Calculated properties

| Crystal | Symmetry | System | Theory | Remark | Result |
|---|---|---|---|---|---|
| (111)-oriented silicon passivated with one hydrogen atom on each topmost atom | - | ordered monolayer of the alkene C13H24 (Si-H* + R-CH=CH2 → Si-CH2CH2R*, R = undec-10-enyl), 3.13 molecules per nm², 2 per cell | rev-vdW-DF2 | this kind of calculation missed its lab check; such changes were mostly too negative | ΔΦ (vacuum level shift, no band bending) -0.49 eV |
| YAG (Y3Al5O12) | Ia-3d | Se on O's site | DFT-HSE06 | an unsure finite-size correction; the carriers may be the host's own; a charge may not be stable; the host's gap may be too narrow | charge-state transition level (6+/4+) referenced to the VBM 0.49 eV; charge-state transition level (6+/4+) under the CBM 5.79 eV |
| Hf-doped GaN (P63mc, 2.78% of Ga sites substituted, 1.2×10²¹ cm⁻³) | - | periodic array of neutral dopants, at the undoped r2SCAN lattice, no spin-orbit coupling | HSE06 on r2SCAN geometries | not checked against measurements | E_F − E_CBM 1.337 eV |
| TiSi | Pnma | La diffusion by exchange with a vacancy, on Si's site, paired with a vacancy of Si, axes b < c < a | PBEsol on r2SCAN geometries | not checked against measurements; the host rearranges differently round the pair and the lone vacancy; in the lowest pair an atom of Ti has filled the Si vacancy and left its own site empty | solute–vacancy binding energy (positive = attractive) 2.07 eV |
| monoclinic HfO2 | P2_1/c | Ba atom occupying a Hf lattice site complexed with a N atom occupying an O lattice site, charge +2, spin 1/2, on the O site with 3 Hf at a mean 2.08 Å, about C1 symmetry, nucleus: O with 1 N at 1.36 Å, 2 Hf at 2.15 to 2.27 Å and 1 Ba at 2.54 Å, 1.36 Å from the atom with the most spin | DFT-HSE06 | - | principal component of A(¹⁷O) with the smallest absolute value 9.20 MHz; ¹⁷O A-tensor eigenvalue of intermediate magnitude 12.6 MHz; largest-magnitude principal value of the ¹⁷O hyperfine tensor -66.4 MHz; core spin-polarisation contribution to A_iso(¹⁷O) 19.2 MHz |
| amorphous In-Ga-Zn-O (In:Ga:Zn = 2:1:3) | - | O atom (bonded to 2 In, 1 Ga and 1 Zn; 2.35 Å from the defect) at interstitial H (charge -1; as a hydroxyl; nearest metals In at 2.5 Å, In at 2.5 Å, Zn at 2.9 Å, In at 2.9 Å and Zn at 3.0 Å) | DFT-r2SCAN | such values missed their lab check; a learned potential made the glass; metals trap two of the electrons, and in HSE06 such forms are almost never as stable as charge +1; includes a lasting rearrangement of the glass; the sign means little, as η is near 1 | ¹⁷O NMR quadrupolar coupling parameter C_Q 2.59 MHz; quadrupolar asymmetry parameter η_Q 0.97 |
| one H2O molecule on free-standing graphene with a four-atom hole (one C and its three neighbours) | - | in its physisorption well | rev-vdW-DF2 on r2SCAN+rVV10 geometries | - | total magnetization 0.00 Bohr magnetons |
| RhCl3 + H2O → RhH(OH)Cl3 (gas phase, oxidative addition) | - | - | transition-state theory with Eckart tunneling on r2SCAN-D4//ωB97X-D3(BJ) | the same calculation in ωB97M-V missed its lab check on rates; a ground state's spin is unsure; needs a change of spin, so may be far slower; may be far slower at low pressure; a path in another spin may be far faster | log10 of the triplet-channel high-pressure limiting rate coefficient in cm³ molecule⁻¹ s⁻¹ at 100 °C -20.4; log10 of the triplet-channel high-pressure limiting rate coefficient in cm³ molecule⁻¹ s⁻¹ at 200 °C -18.8; log10 of the triplet-channel high-pressure limiting rate coefficient in cm³ molecule⁻¹ s⁻¹ at 300 °C -17.7; log10 of the triplet-channel high-pressure limiting rate coefficient in cm³ molecule⁻¹ s⁻¹ at 400 °C -16.8 |
| BeO | P6_3mc | wurtzite structure, in shear on (0001) along [2-1-10], other stresses relaxed | DFT-r2SCAN | - | strain perpendicular to the slip plane at a shear strain of 1.4% 0.0 %; strain perpendicular to the slip plane at a shear strain of 3.5% 0.1 %; strain perpendicular to the slip plane at a shear strain of 7% 0.2 %; strain perpendicular to the slip plane at a shear strain of 10.5% 0.5 %; strain perpendicular to the slip plane at a shear strain of 14% 0.8 %; strain perpendicular to the slip plane at a shear strain of 17.5% 1.1 % |
| gaseous IrCp(vtms)(CO) | - | name: carbonyl(cyclopentadienyl)(vinyltrimethylsilane)iridium | G0W0@ωB97X-D3(BJ)//ωB97X-D3(BJ) | not checked against measurements | binding energy of occupied level 1, counted from the highest, with levels of like energy grouped 7.5 eV; binding energy of occupied level 2, counted from the highest, with levels of like energy grouped 8.0 eV; binding energy of occupied level 3, counted from the highest, with levels of like energy grouped 8.8 eV; binding energy of occupied level 4, counted from the highest, with levels of like energy grouped 9.4 eV; binding energy of occupied level 5, counted from the highest, with levels of like energy grouped 9.4 eV; binding energy of occupied level 6, counted from the highest, with levels of like energy grouped 10.6 eV |
| a-Ta2O5 (4.7 OH/nm²) | - | surface O atom (bonded to Ta, and to Ta of the adsorbate; 1.0 Å below the adsorbate-free surface's top heavy atom) beside the adsorbed product of the step O-H* + TaCl5 → O-TaCl4* + HCl, coverage 0.79 per nm² | r2SCAN on r2SCAN+rVV10 geometries | one small patch, and a learned potential made the glass; the surface is metastable, as it has a lower form; the product may have lower forms | ground-state partial charge on O from Bader analysis -1.06 e; atoms-in-molecules (AIM) charge on O with the core vacancy present and its charge counted -0.67 e |
| amorphous In-Ga-Zn-O (In:Ga:Zn = 1:3:6) | - | Zn atom (bonded to 4 O; 2.96 Å from the defect) at interstitial H (charge -1; as a hydroxyl; nearest metals Ga at 2.3 Å, Zn at 2.3 Å, Zn at 2.6 Å, Zn at 2.7 Å and Zn at 2.8 Å) | DFT-r2SCAN | not checked against measurements; a learned potential made the glass; metals trap two of the electrons, and in HSE06 such forms are almost never as stable as charge +1; without the cell's charged background, about 0.2 eV higher per unit of positive charge; with the core hole its sign may differ | initial-state Zn 1s core-level shift (CLS) from the mean Zn binding energy in the defect-free film -0.04 eV; initial-state zinc 1s core-electron binding energy minus that of the same atom without the defect -0.07 eV |
| beta-Si3N4 | - | Ge atom occupying a Si lattice site complexed with a Ge atom occupying a Si lattice site, charge -1, spin 1/2, about C1 symmetry, nucleus: Ge with 4 N at 1.87 to 1.93 Å, part of the defect and with the most spin | DD-PBE0 on HSE06 geometries | this charge is never the stable one; the isotropic part lacks core polarization | ⁷³Ge Fermi contact hyperfine interaction -573 MHz; b(⁷³Ge) (hyperfine tensor with A∥ = a + 2b) -11.2 MHz |
| amorphous Ga2O3 | - | H atom (neighbours Ga at 1.60 Å (which has 4 O); nearest O at 2.52 and 2.60 Å) at interstitial H (charge -1; as H on metal; nearest metals Ga at 1.6 Å, Ga at 2.3 Å, Ga at 3.0 Å, Ga at 3.1 Å and Ga at 3.2 Å) | LAK on r2SCAN geometries | such values missed their lab check, which had only other elements; a learned potential made the glass; usually not the lowest form at this charge | C_Q (e²qQ/h) of ²H 0.075 MHz; quadrupolar asymmetry parameter η_Q 0.09 |
| amorphous indium tungsten oxide (In:W = 14:1 in atomic ratio) with interstitial hydrogen | - | mean over sites | HSE06 (relaxed in HSE06) | a learned potential made the glass; not checked against measurements; leaves out levels buried in the valence band, so may be too shallow; some of its traps are shallow in r2SCAN, and may ionise in a larger cell | E_KS − E_CBM of the filled defect level, charge -1, hydroxyl plus two trapped electrons -0.77 eV |
| amorphous InGaZnO4 with 6.9 OH per nm² | - | reaction O-H* + W(NtBu)2(NMe2)2 → O-W(NtBu)2(NMe2)* + HNMe2 (first ligand exchange), 1.16 nm² cell | HSE06-D3(BJ)//r2SCAN+rVV10 | r2SCAN+rVV10 missed its lab check on barriers; one patch of a glass that a learned potential made | overall barrier for reaction and desorption, taken as the largest uphill energy difference from any earlier to any later state 0.51 eV |